Simulation summary

formula & case & method & remark & result \\
\hline
thermal ALD of IrAl on Al/Ir-terminated IrAl(110) using Ir(CH$_2$CHCH$_2$)(CO)$_3$, Al(CH$_3$)$_3$ and H$_2$ in sequence & doses: 10 Pa for 2 s then 100 Pa for 10 s then 100 Pa for 10 s, with 5 s purges & a mean-field microkinetic model on RPBE//rev-vdW-DF2 (worse than guessing on published processes) & this model missed its lab check; growth from the precursor alone may be false; the model has no sink for the precursor's carbon, so any that stays limits growth; self-limited growth, off the film's composition, with solid C favoured; growth that counts as self-limited may still rise with the dose & net Al growth per cycle at 400 °C 1.8 atoms/nm²; net Ir growth per cycle at 400 °C 7.0 atoms/nm² \\
thermal ALD of NiAl on Al/Ni-terminated NiAl(110) using Ni(CH$_2$CHCH$_2$)$_2$ and then Al(CH$_3$)$_3$ & doses: 10 Pa for 2 s then 100 Pa for 10 s, with 5 s purges & a mean-field microkinetic model on optB88-vdW//rev-vdW-DF2 (worse than guessing on published processes) & this model missed its lab check; growth from the precursor alone may be false; the model has no sink for the precursor's carbon, so any that stays limits growth; no growth of NiAl, with solid C favoured; that may be false, as this functional puts deposition too far uphill; not yet steady & net Al growth per cycle at 100 °C 0.00 atoms/nm²; net Ni growth per cycle at 100 °C 0.00 atoms/nm²; net Al growth per cycle at 200 °C 0.044 atoms/nm²; net Ni growth per cycle at 200 °C 0.013 atoms/nm² \\
RhF$_6$/purge/Al(N(CH$_3$)$_2$)3/purge/H$_2$/purge sequence for thermal ALD of RhAl on Al/Rh-terminated RhAl(110) & doses: 10 Pa for 2 s then 100 Pa for 10 s then 100 Pa for 10 s, with 5 s purges & a mean-field microkinetic model on optB88-vdW//rev-vdW-DF2 (worse than guessing on published processes) & this model missed its lab check; saturation is unsure, as dense layers rebuild the surface; self-limited growth, off the film's composition, with solid AlF3 favoured & net Al growth per cycle at 300 °C 0.011 atoms/nm²; net Rh growth per cycle at 300 °C 1.9 atoms/nm² \\
thermal ALD of TiAl on Al-terminated γ-TiAl(110) from TiBr4, then Al(CH3)2Cl, then H2 & doses: 10 Pa for 2 s then 100 Pa for 10 s then 100 Pa for 10 s, with 5 s purges & a mean-field microkinetic model on rev-vdW-DF2 (worse than guessing on published processes) & this model missed its lab check; saturation is unsure, as dense layers rebuild the surface; no growth of TiAl, with solid TiC favoured; that may be false, as this functional puts deposition too far uphill; not yet steady & net Al growth per cycle at 100 °C 0.00 atoms/nm²; net Ti growth per cycle at 100 °C 0.00 atoms/nm²; net Al growth per cycle at 200 °C 0.014 atoms/nm²; net Ti growth per cycle at 200 °C 0.00 atoms/nm² \\
thermal ALD of CuAl2 on Al-terminated θ-CuAl2(001) from Cu(hfac)2, then Al(CH3)3 & doses: 10 Pa for 2 s then 100 Pa for 10 s, with 5 s purges, hfac: hexafluoroacetylacetonate & a mean-field microkinetic model on r2SCAN+rVV10//rev-vdW-DF2 (worse than guessing on published processes) & this model missed its lab check; the precursor already loosens a ligand as it lands; the model has no sink for the precursor's carbon, so any that stays limits growth; saturation is unsure, as dense layers rebuild the surface; no growth of CuAl2, with solid Al2O3 favoured; that may be false, as this functional puts deposition too far uphill; the co-reactant alone keeps depositing its own metal & net Al growth per cycle at 300 °C 0.00 atoms/nm²; net Cu growth per cycle at 300 °C 0.00 atoms/nm² \\
thermal ALD of Al3Ta on Al-terminated Al3Ta(110) from TaI5, then Al(CH3)3 & doses: 10 Pa for 2 s then 100 Pa for 10 s, with 5 s purges & a mean-field microkinetic model on rev-vdW-DF2 (worse than guessing on published processes) & this model missed its lab check; growth from the precursor alone may be false; saturation is unsure, as dense layers rebuild the surface; no growth of Al3Ta; that may be false, as this functional puts deposition too far uphill; not yet steady & net Al growth per cycle at 100 °C -0.042 atoms/nm²; net Ta growth per cycle at 100 °C 0.025 atoms/nm² \\
thermal ALD of RuAl on Al-terminated RuAl(100) from [RuCl2(CO)3]2, then Al(CH3)3, then H2 & doses: 10 Pa for 2 s then 100 Pa for 10 s then 100 Pa for 10 s, with 5 s purges & a mean-field microkinetic model on rev-vdW-DF2 (worse than guessing on published processes) & this model missed its lab check; growth from the precursor alone may be false; the model has no sink for the precursor's carbon, so any that stays limits growth; no growth of RuAl, with solid C favoured; that may be false, as this functional puts deposition too far uphill & net Al growth per cycle at 100 °C 0.00 atoms/nm²; net Ru growth per cycle at 100 °C 0.00 atoms/nm²; net Al growth per cycle at 200 °C 0.00 atoms/nm²; net Ru growth per cycle at 200 °C 0.00 atoms/nm²; net Al growth per cycle at 300 °C 0.00 atoms/nm²; net Ru growth per cycle at 300 °C 0.00 atoms/nm² \\
Al$_3$Ti growth on the Al-terminated Al$_3$Ti(110) surface by thermal ALD with sequential pulses of Ti(CH$_3$CH(CH$_3$)O)4 and then Al(CH$_3$)$_3$ & doses: 10 Pa for 2 s then 100 Pa for 10 s, with 5 s purges & a mean-field microkinetic model on optB88-vdW//rev-vdW-DF2 (worse than guessing on published processes) & this model missed its lab check; the model has no sink for the precursor's carbon, so any that stays limits growth; saturation is unsure, as dense layers rebuild the surface; no growth of Al3Ti, with solid TiC favoured; that may be false, as this functional puts deposition too far uphill & net Al growth per cycle at 200 °C 0.00 atoms/nm²; net Ti growth per cycle at 200 °C 0.00 atoms/nm² \\
thermal ALD of CoAl on Al/Co-terminated CoAl(110) from CoCl2, then AlI3, then H2 & doses: 10 Pa for 2 s then 100 Pa for 10 s then 100 Pa for 10 s, with 5 s purges & a mean-field microkinetic model on r2SCAN+rVV10//rev-vdW-DF2 (worse than guessing on published processes) & this model missed its lab check; growth from the precursor alone may be false; saturation is unsure, as dense layers rebuild the surface; the slab's lower magnetic state isn't used; self-limited growth, off the film's composition & net Al growth per cycle at 200 °C 0.00 atoms/nm²; net Co growth per cycle at 200 °C 2.2 atoms/nm²; net Al growth per cycle at 300 °C 0.017 atoms/nm²; net Co growth per cycle at 300 °C 2.5 atoms/nm²; net Al growth per cycle at 400 °C 0.017 atoms/nm²; net Co growth per cycle at 400 °C 2.5 atoms/nm² \\
thermal ALD of Al3Sc on Al/Sc-terminated Al3Sc(111) from Sc(MeCp)3, then Al(CH3)2Cl, then H2 & doses: 10 Pa for 2 s then 100 Pa for 10 s then 100 Pa for 10 s, with 5 s purges & a mean-field microkinetic model on r2SCAN+rVV10//rev-vdW-DF2 (worse than guessing on published processes) & this model missed its lab check; growth from the precursor alone may be false; the precursor already loosens a ligand as it lands; the model has no sink for the precursor's carbon, so any that stays limits growth; no growth of Al3Sc, with solid Al4C3 favoured; that may be false, as this functional puts deposition too far uphill & net Al growth per cycle at 100 °C 0.00 atoms/nm²; net Sc growth per cycle at 100 °C 0.00 atoms/nm² \\